Computed values

crystal & space group & case & functional & volume [Å³ per atom] \\
\hline
CdSn$_4$O$_5$ & I$\bar{4}$m2, No. 119 & - & PBEsol & 18.4 \\
Sc$_2$BiSe & R$\bar{3}$m, No. 166 & - & r2SCAN & 23.6 \\
FrLi$_3$S$_2$ & P$\bar{3}$m1, No. 164 & - & r2SCAN & 33.7 \\
RbKHgTe & I$\bar{4}$m2, No. 119 & - & PBEsol & 36.1 \\
hexagonal Sb2Te & P-3m1 & +0.75% biaxial strain in the (10-10) plane & vdW-DF-cx & 31.9 \\
chalcopyrite cadmium silicon phosphide & - & uniaxial strain ∥ [100]: +1.5% & r2SCAN & 21.3 \\
Cs$_2$InCl$_5$ & I4mm, No. 107 & - & AM05 & 38.2 \\
BeZn$_3$Se$_4$ & P$\bar{4}$m2, No. 115 & - & r2SCAN & 21.3 \\
Cd$_2$ZnTe$_3$ & Cmc2$_1$, No. 36 & - & Stillinger-Weber (force field) & 32.0 \\
FePtAl$_2$ & P4/mmm, No. 123 & - & MACE-MPA-0 (machine-learned potential) & 12.9 \\
InAsO$_4$ (indium arsenate) & I4$_1$/amd, No. 141 & - & r2SCAN & 12.1 \\
ordered Mg$_{0.25}$Cd$_{0.75}$Se$_{0.25}$Te$_{0.75}$ & R3m, No. 160 & - & GAM & 35.8 \\